Simulation summary

PBEsol on HSE06 geometries gives a Li–Cd defect pair (Li_i–Cd_Ga) in GaN (charge +1, spin 1/2, about Cs symmetry, nucleus: Cd with 4 N at 2.10 to 2.21 Å and 1 Li at 2.40 Å, part of the defect, 2.19 Å from the atom with the most spin) (remark: the isotropic part lacks core polarization) an isotropic part of the hyperfine interaction with cadmium-111 of 110 MHz and an anisotropic ¹¹¹Cd hyperfine coupling constant b (A∥ = a + 2b) of -24.3 MHz.